r2SCAN gives the Lu3Si5/silicon(111) metal-semiconductor junction, with segregated Mo an energy per unit interface area of 0.61 J/m^2.
r2SCAN+rVV10 predicts that a film of hexagonal vanadium aluminum carbide (0001) on indium monoselenide (0001) [P63/mmc] (remark: this method failed a lab check: work of separation) has a work per unit area to separate the interface into two free surfaces of 2.16 J/m^2.
HSE06 + spin-orbit coupling gives the Ga0.9375Al0.0625As/AlP0.0625As0.9375 heterojunction, pseudomorphic on Al0.4375Ga0.5625As(110) a CBO (AlP0.0625As0.9375 − Ga0.9375Al0.0625As) of 0.050 eV, a VBO (Ga0.9375Al0.0625As − AlP0.0625As0.9375) of 0.579 eV, a computed Eg(Al0.0625Ga0.9375As) of 1.358 eV and a computed Eg(AlAs0.9375P0.0625) of 1.987 eV.
r2SCAN gives Ta3Au on O-terminated diamond(001) an energy per unit interface area of -4.04 J/m^2.
r2SCAN gives NiSi2 on InGaP2(001) an energy per unit interface area of 0.26 J/m^2.
r2SCAN with HSE06 band edges predicts that an AlSi gate electrode on hafnium oxide (remark: a learned potential made the glass; doubtful) has a p-SBH of 4.478 eV.
r2SCAN+rVV10 with HSE06 band edges gives R-3m RbHoS2(10-14) on Cmcm BaZnOS(010) (remark: 4f levels left out) a VBO (RbHoS2 − BaZnOS) of 0.23 eV and a CBO (RbHoS2 − BaZnOS) of 0.00 eV.
r2SCAN gives interstitial H at the C49-TiSi2(010)/Si0.5Ge0.5(001) interface (impurity sheet density 1.62×10¹⁴ cm⁻²) (remark: an idealized interface; this method failed its lab check) a Schottky barrier height for electrons, φBn of 0.40 eV and a Schottky barrier height for holes of 0.19 eV.
r2SCAN+rVV10 predicts that a film of hexagonal palladium monotelluride (10-10) on cubic chromium nitride (100) has a minimum atom–atom distance between film and substrate of 2.74 Å and an interface dipole potential step ΔV of 1.01 eV.
r2SCAN+rVV10 gives the palladium(111)/dinickel silicide (210) interface a vertical distance across the interface of 1.64 Å.
r2SCAN with HSE06 band edges predicts that the ScRh3/gallium arsenide (110) metal-semiconductor junction (remark: this method failed its lab check) has an n-SBH of 0.45 eV and a p-SBH of 0.78 eV.
r2SCAN+rVV10 gives a film of CsCl-type ErMg(110) on bixbyite gadolinium oxide (110) (remark: this method failed a lab check: work of separation) a work per unit area to separate the interface into two free surfaces of 1.93 J/m^2.